Computed values

Crystal & System & Method & Remark & Result \\
\hline
amorphous oxide of In and Zn in the atomic ratio 1:3 & Zn atom (bonded to 4 O; 2.75 Å from the defect) at interstitial H (charge -1; as a hydroxyl; nearest metals Zn at 2.3 Å, Zn at 2.4 Å, Zn at 2.4 Å, In at 2.7 Å and Zn at 2.8 Å) & HSE06 on r2SCAN geometries & such values missed their lab check; a learned potential made the glass; it may ionize in a larger cell; metals trap two of the electrons, and in HSE06 such forms are almost never as stable as charge +1; includes a lasting rearrangement of the glass & ⁶⁷Zn quadrupolar coupling constant C_Q -7.3 MHz \\
amorphous In-Ga-Zn oxide (In:Ga:Zn = 5:1:6) & Zn atom (bonded to 5 O at 2.03 to 2.08 Å) (the lower in coupling of 2 such), defect-free, quenched sample 5 & r2SCAN & such values missed their lab check; a learned potential made the glass & ⁶⁷Zn quadrupolar coupling constant C_Q -10.2 MHz; EFG tensor asymmetry 0.44 \\
amorphous oxide of In and Zn in the atomic ratio 1:5 & Zn atom (bonded to 4 O at 1.95 to 2.03 Å), pristine, quenched model 6 & HSE06 on r2SCAN geometries & such values missed their lab check; a learned potential made the glass & ⁶⁷Zn quadrupolar coupling constant C_Q 13.9 MHz \\
amorphous oxide of Ga and Zn in the atomic ratio 2:1 & Zn atom (bonded to 4 O at 1.91 to 2.09 Å) (the higher in coupling of 2 such), pristine, quenched model 3 & HSE06 on r2SCAN geometries & such values missed their lab check; a learned potential made the glass & ⁶⁷Zn quadrupolar coupling constant C_Q 25.3 MHz \\